{"formula": "Hf2VC3", "sg": "I4/mmm", "case": "(110) surface, 9.0 Å film", "xc": "r2SCAN", "average nearest-neighbor distance ⟨dNN⟩ [Å]": 2.125, "film thickness (nucleus to nucleus) [Å]": 6.852, "minimum interatomic distance [Å]": 1.933}
{"formula": "Sr2ZnNAs(010)", "sg": "P21/m", "case": "8.0 Å slab", "xc": "HSE06", "γ_surf [J m-2]": 0.98}
{"formula": "HgZn4S2Te3", "sg": "R3m", "case": "neutral S vacancy (site 2 of 2), 40-atom cell, from the pure elements", "xc": "rMS-RPBEl", "remark": "doubtful: it includes the strain energy of another functional's geometry", "energy of formation [eV]": 3.28}
{"formula": "C15 YbPt2", "case": "neutral vacant Pt site (Va_{Pt}), 24-atom cell, Yb-rich growth conditions", "xc": "LDA", "energy of formation [eV]": 1.10}